In4AlGaP2Bi4 (space group #21) was studied in LAK (remark: doubtful: it includes the strain energy of another functional's geometry), where its ΔH_mix relative to In2GaPBi2 (I-4m2) and In2AlPBi2 (I-4m2) equals 0.541 meV atom⁻¹.